{"compound": "isolated cesium atom on a free-standing hexagonal BN monolayer with a quadruple vacancy, formed by removing one B atom and the three atoms bonded to it", "system": "adsorbed state, 68-atom supercell of the sheet", "method": "HSE06+rVV10 on r²SCAN+rVV10 geometries", "HOMO energy referenced to vacuum at the atom-bearing face [eV]": -2.02, "E_LUMO vs. vacuum level on the side with the atom [eV]": -1.37}
{"compound": "pristine monolayer hexagonal BN (h-BN), free-standing, with a single vanadium atom on it", "system": "adsorbed state, 72-atom supercell of the sheet", "method": "HSE06+rVV10 on r²SCAN+rVV10 geometries", "HOMO energy referenced to vacuum at the atom-bearing face [eV]": -3.91, "E_LUMO vs. vacuum level on the side with the atom [eV]": -1.57}
{"compound": "single Ti atom on freestanding pristine monolayer WS2 in the 1H phase", "system": "adsorbed state, 81-atom supercell of the sheet", "method": "HSE06+rVV10 on r²SCAN+rVV10 geometries", "HOMO energy referenced to vacuum at the atom-bearing face [eV]": -3.93, "E_LUMO vs. vacuum level on the side with the atom [eV]": -3.40}
{"compound": "Li single atom on a free-standing 1H-WS2 monolayer with a single O-for-S substitution in the top S layer", "system": "as adsorbed, incident from above, supercell with 81 atoms in the sheet", "method": "HSE06+rVV10 on r²SCAN+rVV10 geometries", "remark": "the spin state depends on the k-mesh", "HOMO energy referenced to vacuum at the atom-bearing face [eV]": -3.77, "E_LUMO vs. vacuum level on the side with the atom [eV]": -3.51}
{"compound": "one Pt atom on suspended single-layer 1T-PtS2 with a closest-spaced pair of V_S, one per face", "system": "adsorbed state, 46-atom supercell of the sheet", "method": "HSE06+rVV10 on r²SCAN+rVV10 geometries", "HOMO energy referenced to vacuum at the atom-bearing face [eV]": -6.19, "E_LUMO vs. vacuum level on the side with the atom [eV]": -4.80}
{"compound": "free-standing monolayer h-BN with a single N vacancy", "system": "71-atom supercell of the sheet", "method": "r²SCAN+rVV10", "highest filled level relative to the vacuum (upper face) [eV]": -3.67, "lowest empty level relative to the vacuum (upper face) [eV]": -2.22}
{"compound": "one Ga atom on free-standing pristine monolayer 1T-PtS2", "system": "where it lands, in a periodic sheet of 48 atoms", "method": "r²SCAN+rVV10", "remark": "the spin state depends on the k-mesh", "HOMO energy referenced to vacuum at the atom-bearing face [eV]": -4.71, "E_LUMO vs. vacuum level on the side with the atom [eV]": -4.45}
{"compound": "isolated aluminum atom on a free-standing hexagonal BN monolayer with a single boron vacancy", "system": "adsorbed state, 71-atom supercell of the sheet", "method": "HSE06+rVV10 on r²SCAN+rVV10 geometries", "HOMO energy referenced to vacuum at the atom-bearing face [eV]": -6.40, "E_LUMO vs. vacuum level on the side with the atom [eV]": -1.39}
{"compound": "one Pt atom on a suspended 1H-MoS2 monolayer having a single upper-face S vacancy, with 6% biaxial tensile strain", "system": "as adsorbed, incident from above, supercell with 80 atoms in the sheet", "method": "r²SCAN+rVV10", "HOMO energy referenced to vacuum at the atom-bearing face [eV]": -5.69, "E_LUMO vs. vacuum level on the side with the atom [eV]": -5.21}
{"compound": "K/h-BN free-standing monolayer with a pentagon-heptagon grain boundary, tilt angle 21.8°, homoelemental N-N bonds (one K atom)", "system": "as adsorbed, incident from above, supercell with 96 atoms in the sheet", "method": "HSE06+rVV10 on r²SCAN+rVV10 geometries", "remark": "the cell has a second, opposite boundary", "HOMO energy referenced to vacuum at the atom-bearing face [eV]": -2.61, "E_LUMO vs. vacuum level on the side with the atom [eV]": -2.02}
{"compound": "one Mg atom on suspended single-layer 1T-ZrS2 with a closest-spaced pair of V_S, one per face", "system": "adsorbed state, 46-atom supercell of the sheet", "method": "r²SCAN+rVV10", "remark": "the spin state depends on the k-mesh", "HOMO energy referenced to vacuum at the atom-bearing face [eV]": -4.84, "E_LUMO vs. vacuum level on the side with the atom [eV]": -4.70}
{"compound": "Sb adatom on a free-standing 1T-HfS2 monolayer containing a single top-layer S vacancy", "system": "as adsorbed, incident from above, supercell with 47 atoms in the sheet", "method": "r²SCAN+rVV10", "HOMO energy referenced to vacuum at the atom-bearing face [eV]": -5.79, "E_LUMO vs. vacuum level on the side with the atom [eV]": -5.36}
{"compound": "one Mo atom on free-standing monolayer 1H-MoS2 with Re in place of one Mo", "system": "where it lands, in a periodic sheet of 81 atoms", "method": "HSE06+rVV10 on r²SCAN+rVV10 geometries", "HOMO energy referenced to vacuum at the atom-bearing face [eV]": -5.32, "E_LUMO vs. vacuum level on the side with the atom [eV]": -4.07}
{"compound": "single K atom on freestanding pristine monolayer MoSe2 in the 1H phase", "system": "adsorbed state, 81-atom supercell of the sheet", "method": "HSE06+rVV10 on r²SCAN+rVV10 geometries", "remark": "the spin state depends on the k-mesh", "HOMO energy referenced to vacuum at the atom-bearing face [eV]": -3.22, "E_LUMO vs. vacuum level on the side with the atom [eV]": -2.91}
{"compound": "one V atom on free-standing monolayer 1H-WSe2 with two Se vacancies, one in each face and as close as they can be", "system": "where it lands, in a periodic sheet of 79 atoms", "method": "HSE06+rVV10 on r²SCAN+rVV10 geometries", "HOMO energy referenced to vacuum at the atom-bearing face [eV]": -5.17, "E_LUMO vs. vacuum level on the side with the atom [eV]": -3.62}
{"compound": "one In atom on free-standing monolayer 1H-MoS2 with Nb in place of one Mo", "system": "where it lands, in a periodic sheet of 81 atoms", "method": "r²SCAN+rVV10", "HOMO energy referenced to vacuum at the atom-bearing face [eV]": -5.70, "E_LUMO vs. vacuum level on the side with the atom [eV]": -3.96}
{"compound": "K single atom on a free-standing 1H-WSe2 monolayer with a single O-for-Se substitution in the top Se layer", "system": "as adsorbed, incident from above, supercell with 81 atoms in the sheet", "method": "HSE06+rVV10 on r²SCAN+rVV10 geometries", "remark": "the spin state depends on the k-mesh", "HOMO energy referenced to vacuum at the atom-bearing face [eV]": -3.19, "E_LUMO vs. vacuum level on the side with the atom [eV]": -2.94}
{"compound": "Ir adatom on a free-standing 1T-ZrS2 monolayer containing a single top-layer S vacancy", "system": "as adsorbed, incident from above, supercell with 47 atoms in the sheet", "method": "r²SCAN+rVV10", "HOMO energy referenced to vacuum at the atom-bearing face [eV]": -6.66, "E_LUMO vs. vacuum level on the side with the atom [eV]": -5.55}
{"compound": "isolated V atom on a suspended pristine 1T-PtS2 monolayer", "system": "adsorbed state, 48-atom supercell of the sheet", "method": "HSE06+rVV10 on r²SCAN+rVV10 geometries", "HOMO energy referenced to vacuum at the atom-bearing face [eV]": -6.33, "E_LUMO vs. vacuum level on the side with the atom [eV]": -5.12}
{"compound": "lone ruthenium adatom on suspended monolayer 1H-MoS2 with one Mo and three of its coordinating S atoms missing, cut from the upper surface", "system": "as adsorbed, incident from above, supercell with 77 atoms in the sheet", "method": "HSE06+rVV10 on r²SCAN+rVV10 geometries", "HOMO energy referenced to vacuum at the atom-bearing face [eV]": -6.11, "E_LUMO vs. vacuum level on the side with the atom [eV]": -5.15}
{"compound": "Ru/1H-MoTe2 monolayer with one upper-face Te monovacancy (one Ru atom, no substrate)", "system": "as adsorbed, incident from above, supercell with 62 atoms in the sheet", "method": "HSE06+rVV10 on r²SCAN+rVV10 geometries", "HOMO energy referenced to vacuum at the atom-bearing face [eV]": -5.27, "E_LUMO vs. vacuum level on the side with the atom [eV]": -4.27}
{"compound": "free-standing monolayer h-BN with a Stone-Wales defect and one adsorbed Ga atom", "system": "as adsorbed, incident from above, supercell with 72 atoms in the sheet", "method": "HSE06+rVV10 on r²SCAN+rVV10 geometries", "remark": "the atom heals the defect", "HOMO energy referenced to vacuum at the atom-bearing face [eV]": -3.70, "E_LUMO vs. vacuum level on the side with the atom [eV]": -2.37}
{"compound": "one V atom on a perfect GaS monolayer without a substrate", "system": "adsorbed state, 64-atom supercell of the sheet", "method": "HSE06+rVV10 on r²SCAN+rVV10 geometries", "HOMO energy referenced to vacuum at the atom-bearing face [eV]": -4.81, "E_LUMO vs. vacuum level on the side with the atom [eV]": -3.79}
{"compound": "single Al atom on freestanding pristine monolayer MoSe2 in the 1H phase", "system": "adsorbed state, 81-atom supercell of the sheet", "method": "HSE06+rVV10 on r²SCAN+rVV10 geometries", "remark": "the spin state depends on the k-mesh", "HOMO energy referenced to vacuum at the atom-bearing face [eV]": -4.12, "E_LUMO vs. vacuum level on the side with the atom [eV]": -3.75}